compound & space group & functional & interstitial electron count per f.u. \\
\hline
Ba$_{12}$CaAg$_6$ & Im$\bar{3}$ & DFT (r2SCAN) & 0.53 \\